Simulation summary

Cu2Zn [I4/mmm]; DFT-PBE (remark: doubtful); mean carrier speed at the Fermi energy: 11.78 10⁵ m/s
PbBi [P4/mmm]; PW91 (remark: doubtful); mean carrier speed at the Fermi energy: 11.08 10⁵ m/s